compound	method	r(B-C), leaving ligand, reactant geometry [Å]	total bond order to the leaving ligand (Wiberg-Mayer analysis)	compliance-based force constant of the bond that breaks [N/m]	q_Bader(LG), reactant (LG = leaving group) [e]	bond snapping energy (electronic, unrelaxed fragments) [kJ mol⁻¹]
gas-phase reaction B(CH2Ph)Cl2 → BCl2 + CH2Ph	PBE0-D3(BJ)	1.563	0.98	372	-0.60	446